DD-r2SCANH with spin-orbit coupling run on triclinic YSbO4 (No. 2) finished: Eg^dir − Eg (DD-r2SCANH) = 0.08 eV
DD-r2SCANH with spin-orbit coupling run on MgCd2Te3 (Imm2) finished: Eg^dir − Eg (DD-r2SCANH) = 0.00 eV
DD-r2SCANH with spin-orbit coupling run on GaAsO4 (P21/c) finished: Eg^dir − Eg (DD-r2SCANH) = 0.00 eV
DD-r2SCANH with spin-orbit coupling run on Cd2BeO3 (Cmc21) finished: Eg^dir − Eg (DD-r2SCANH) = 0.20 eV
DD-r2SCANH with spin-orbit coupling run on orthorhombic Nb2PS10 (No. 18) finished: Eg^dir − Eg (DD-r2SCANH) = 0.06 eV
DD-r2SCANH with spin-orbit coupling run on monoclinic Pb2O(SO4) (No. 12) finished: Eg^dir − Eg (DD-r2SCANH) = 0.19 eV
DD-r2SCANH with spin-orbit coupling run on Cu2InBSe4 (I-4) finished: Eg^dir − Eg (DD-r2SCANH) = 0.00 eV
DD-r2SCANH with spin-orbit coupling run on chalcopyrite CdSnP2 (No. 122) finished: Eg^dir − Eg (DD-r2SCANH) = 0.00 eV
DD-r2SCANH with spin-orbit coupling run on rhombohedral Ca4CdSe5 (No. 160) finished: Eg^dir − Eg (DD-r2SCANH) = 0.00 eV
DD-r2SCANH run on β-NaAlO2 finished: Eg^dir − Eg (DD-r2SCANH) = 0.06 eV
DD-r2SCANH with spin-orbit coupling run on tetragonal K3Nb(O2)4 (No. 121) finished: Eg^dir − Eg (DD-r2SCANH) = 0.15 eV
DD-r2SCANH with spin-orbit coupling run on orthorhombic Ti2Sn3O10 (No. 35) finished: Eg^dir − Eg (DD-r2SCANH) = 0.00 eV
DD-r2SCANH with spin-orbit coupling run on orthorhombic LaYO3 (Pnma) finished: Eg^dir − Eg (DD-r2SCANH) = 0.02 eV
DD-r2SCANH with spin-orbit coupling run on Tl3TaSe4 (I-43m) finished: Eg^dir − Eg (DD-r2SCANH) = 0.11 eV
DD-r2SCANH with spin-orbit coupling run on orthorhombic Ag2SiO3 (No. 36) finished: Eg^dir − Eg (DD-r2SCANH) = 0.30 eV
DD-r2SCANH with spin-orbit coupling run on wurtzite-stannite Cu2ZnGeS4 finished: Eg^dir − Eg (DD-r2SCANH) = 0.00 eV
DD-r2SCANH with spin-orbit coupling run on triclinic Cs(H2SeO3)(HSeO3) (No. 1) finished: Eg^dir − Eg (DD-r2SCANH) = 0.00 eV
DD-r2SCANH run on tetragonal AlPO4 (No. 82) finished: Eg^dir − Eg (DD-r2SCANH) = 0.00 eV
DD-r2SCANH with spin-orbit coupling run on triclinic Li2Sr2Si5O13 (No. 2) finished: Eg^dir − Eg (DD-r2SCANH) = 0.00 eV
DD-r2SCANH with spin-orbit coupling run on orthorhombic SrGe6N8 (No. 44) finished: Eg^dir − Eg (DD-r2SCANH) = 0.37 eV
DD-r2SCANH run on cubic Sc4C3 (No. 220) finished: Eg^dir − Eg (DD-r2SCANH) = 0.00 eV
DD-r2SCANH with spin-orbit coupling run on monoclinic BaTe4O9 (No. 15) finished: Eg^dir − Eg (DD-r2SCANH) = 0.14 eV
DD-r2SCANH with spin-orbit coupling run on trigonal CaAs2O6 (No. 162) finished: Eg^dir − Eg (DD-r2SCANH) = 0.29 eV
DD-r2SCANH run on monoclinic MgB2O4 (No. 15) finished: Eg^dir − Eg (DD-r2SCANH) = 0.24 eV